Simulation summary

At the transition-state theory on HSE06-D3(BJ)//r2SCAN+rVV10 (no better than guessing on published processes) level, the initial uptake of (benzene)(1,3-cyclohexadiene)ruthenium with no inhibitor on a-MoO3 (4.1 OH/nm², model of Mo native oxide) vs. a-SiO2 (4.1 OH/nm²) (precursor partial pressure 10 Pa) (remark: r2SCAN+rVV10 missed its lab check on sticking probabilities; first steps on ideal surfaces, not a film's selectivity; one patch of a glass that a learned potential made; the limits are for a further step that takes 1 s or no time; the slab has a lower form; this approach missed its lab check on selectivity; uptake on SiO2 may be too low; uptake on oxidised Mo is rough) shows a lower limit of log10 of the uptake rate on oxidised Mo over that on SiO2 (150 °C) of -3.7, a lower limit of log10 of the uptake rate on oxidised Mo over that on SiO2 (250 °C) of -3.1, a lower limit of log10 of the uptake rate on oxidised Mo over that on SiO2 (350 °C) of -3.5, a upper limit of log10 of the uptake rate on oxidised Mo over that on SiO2 (150 °C) of 4.7, a upper limit of log10 of the uptake rate on oxidised Mo over that on SiO2 (250 °C) of 2.1 and a upper limit of log10 of the uptake rate on oxidised Mo over that on SiO2 (350 °C) of 4.8.